Calculated properties

A (001) film of Y2Pt6Al (about 12 Å thick (on the ordered crystal's own axes), with Pd for the outermost Pt) was studied in HSE, where its E$_{vac}$ − E$_F$ equals 4.18 eV. An I$_{Se}$ center in B1 ScSe (sublattice concentration 1/16) was studied in r²SCAN, where its energy of substitution equals 2.63 eV. Within r²SCAN, MnFe$_5$ in P6/mmm, #191 (remark: doubtful: it includes the strain energy of another functional's geometry) is found to have a mixing energy relative to Fe and Mn in the P6/mmm structure of 323.2 meV/atom. Within r²SCAN, a (1 0 0)-oriented surface of Hf$_2$WIrO$_8$ in Cmm2, #35 (d$_{slab}$ = 10.2 Å) is found to have an avg. NN distance r$_{NN}$ of 1.949 Å, a height difference between the highest and lowest nuclei in the film of 9.495 Å and a shortest interatomic distance of 1.810 Å. Within r²SCAN, a v$_{In}^{×}$ center in Zr$_3$Au$_2$In in P4/mmm, #123 (24-atom simulation cell) is found to have a density of states within about 0.4 eV of the Fermi energy of 0.967 states/eV per atom. Within r²SCAN, W$_8$Mo in I4/mmm, #139 is found to have a formation energy of 0.00 eV/atom. Within MACE-MPA-0 (machine-learned potential), Mg5Au6Ga in Immm is found to have a G$_{Hill}$ of 22.46 GPa, an E$_{VRH}$ of 61.46 GPa, a Poisson's ratio (Voigt–Reuss–Hill average) of 0.368, an isotropic aggregate V$_P$ of 3.177 km s⁻¹, a shear sound speed (polycrystalline) of 1.452 km s⁻¹ and a Debye temperature Θ$_D$ from the average sound velocity of 186.5 K. Within r²SCAN, a neutral Zn-on-Hg antisite (next to 2 S and 2 Te) in Hg2Zn2STe3 in Cm (32-atom cell) is found to have a mean outward relaxation of the nearest neighbours around the defect of -0.167 Å and a largest displacement of a host atom of 0.177 Å. Within r²SCAN, the (001) surface of CoCu3Sn6 in P21/c (9.1 Å film) is found to have a density of states within about 0.2 eV of the Fermi energy of 0.409 states/eV per atom. Within GGA-PBEsol, InGaNb$_2$O$_8$ in P2, #3 is found to have a conduction-band effective mass of 1.21 m_0. SrAu$_3$ in R-3m, #166 was studied in GGA-PBEsol, where its bulk modulus equals 61 GPa. Within PBEsol+D3, InGa$_4$PAs$_4$ in Imm2, #44 is found to have a conduction-band effective mass of 0.03 m_0. Within WC, Ti$_3$Pd$_5$ in P4/mmm, #123 is found to have a density of states within about 0.4 eV of the Fermi energy of 0.789 states/eV per atom. A Fe$_{Sn}$ center in BaAg$_2$SnSe$_3$Te in P1, #1 (sublattice concentration 1/4) was studied in PET-OMat-S (machine-learned potential), where its energy of substitution equals 1.18 eV. Within r²SCAN, a C$_{N}$ center (site 6 of 7) in HfZr$_5$TiN$_7$ in Cm, #8 (sublattice concentration 1/21) is found to have a density of states within about 0.4 eV of the Fermi energy of 0.326 states/eV per atom. Within r²SCAN, Ge9C in R3m is found to have an a-axis lattice constant of 3.883 Å and a cell parameter along the c axis of 47.58 Å.